First-principles data

Calculations on ZrMg [P4/mmm] (on the lattice of PdMg) with WC yield an elastic stiffness constant C44 of 115.1 GPa.
Calculations on ScIn2YN4 [P3m1] with PET-MAD-S 1.6 (machine-learned potential) yield an elastic stiffness constant C44 of 53.97 GPa, a ν_VRH of 0.349, an isotropic aggregate V_P of 5.506 km/s, an aggregate shear-wave velocity V_S of 2.654 km/s and a Debye temperature Θ_D from the average sound velocity of 354.0 K.
Calculations on rutile-type ZrO2 [P42/mnm] with rigid-ion Morse (force field) yield an elastic stiffness constant C44 of 119.2 GPa.
Calculations on palladium with WC yield an elastic stiffness constant C44 of 83.17 GPa. Measurements on it find a C44 of 72 GPa (fcc, 300 K).
With SevenNet-l3i5 (machine-learned potential), we obtain for LiAg2AsO4 [I-42m] an elastic stiffness constant C44 of 10.82 GPa, a ν_VRH of 0.422, an isotropic aggregate V_P of 3.799 km/s, an aggregate shear-wave velocity V_S of 1.397 km/s and a Debye temperature Θ_D from the average sound velocity of 196.3 K.
Calculations on SiSn [P3m1] with PET-MAD-S 1.6 (machine-learned potential) yield an elastic stiffness constant C44 of 26.27 GPa, a ν_VRH of 0.270, an empirical Vickers hardness estimate of 4.787 GPa, an isotropic aggregate V_P of 4.749 km/s, an aggregate shear-wave velocity V_S of 2.667 km/s and a Debye temperature Θ_D from the average sound velocity of 293.3 K.
With PET-OMat-S (machine-learned potential), we obtain for Ag2SeP [R-3m] an elastic stiffness constant C44 of 33.09 GPa, a ν_VRH of 0.409, an isotropic aggregate V_P of 4.022 km/s, an aggregate shear-wave velocity V_S of 1.580 km/s and a Debye temperature Θ_D from the average sound velocity of 198.7 K.
Calculations on Zr2Ti2CN3 [R3m] with PET-OMAD-S (machine-learned potential) yield an elastic stiffness constant C44 of 176.6 GPa, a ν_VRH of 0.242, an isotropic aggregate V_P of 8.245 km/s, an aggregate shear-wave velocity V_S of 4.812 km/s and a Debye temperature Θ_D from the average sound velocity of 720.2 K.
With PET-OMAD-S (machine-learned potential), we obtain for InGaN2 [P3m1] an elastic stiffness constant C44 of 55.26 GPa.
Calculations on Li12CrMoN8 [P-4m2] with PET-OMat-S (machine-learned potential) yield an elastic stiffness constant C44 of 64.89 GPa, a ν_VRH of 0.175, an isotropic aggregate V_P of 8.051 km/s, an aggregate shear-wave velocity V_S of 5.052 km/s and a Debye temperature Θ_D from the average sound velocity of 780.1 K.
With MACE-MPA-0 (machine-learned potential), we obtain for Sr2ZrPbO6 [P4/mmm] an elastic stiffness constant C44 of 57.62 GPa, a ν_VRH of 0.275, an isotropic aggregate V_P of 6.006 km/s, an aggregate shear-wave velocity V_S of 3.348 km/s and a Debye temperature Θ_D from the average sound velocity of 447.6 K.
With SevenNet-l3i5+D3(BJ) (machine-learned potential), we obtain for t-hafnium(IV) oxide an elastic stiffness constant C44 of 24.16 GPa and a ν_VRH of 0.337. Measurements on HfO2 (phase not stated) find a Poisson's ratio of 0.2.